[r²SCAN + transition-state theory with a kT/h prefactor] near-interfacial oxygen vacancy in the GeO₂/Ge(001) system, 1.9 Å into the amorphous GeO2 from interface 1, total charge +1, reaction: Ge-H-Ge → Ge-Ge + H on a nearby anion (remark: one path at one site in one model; the products have a lower arrangement; not checked against measurements): base-10 logarithm of the reverse rate constant (s⁻¹) including zero-point energy at 125 °C = -14.4, base-10 logarithm of the reverse rate constant (s⁻¹) including zero-point energy at 400 °C = -3.0
[r²SCAN + transition-state theory with a kT/h prefactor] an O vacancy near the interface of Al-doped HfO2/SiO2 on Si(001), 0.2 Å into the amorphous HfO2 from interface 3, the second interface of SiO2 with HfO2, total charge +1, reaction: H in the O vacancy → the vacancy + H on a nearby anion (remark: one path at one site in one model; an end point may not be fully relaxed; the products have a lower arrangement; not checked against measurements): base-10 logarithm of the reverse rate constant (s⁻¹) including zero-point energy at 125 °C = 9.3, base-10 logarithm of the reverse rate constant (s⁻¹) including zero-point energy at 400 °C = 11.0
[HISS + transition-state theory with a kT/h prefactor] oxygen vacancy close to the Si(001)–SiO₂ interface in structural model 3, 0.9 Å into the Si from interface 1, total charge 0, reaction: Si-Si + H2O → Si-OH + H-Si (remark: one path at one site in one model; the bonds that change differ from those named; not checked against measurements): base-10 logarithm of the reverse rate constant (s⁻¹) including zero-point energy at 125 °C = -8.0, base-10 logarithm of the reverse rate constant (s⁻¹) including zero-point energy at 400 °C = 0.7
[r²SCAN + transition-state theory with a kT/h prefactor] a regular C-C bond near the interface of SiO2 on the polar faces of 4H-SiC (model 4), 1.1 Å into the 4H-SiC from interface 1, the Si face, (0001), of 4H-SiC against SiO2, total charge +1, reaction: among the atoms of C-H-C, a step that breaks C-H and forms C-C and O-H (remark: one path at one site in one model; a more direct path may be much lower; the products have a lower arrangement; not checked against measurements): base-10 logarithm of the reverse rate constant (s⁻¹) including zero-point energy at 125 °C = 1.5, base-10 logarithm of the reverse rate constant (s⁻¹) including zero-point energy at 400 °C = 6.4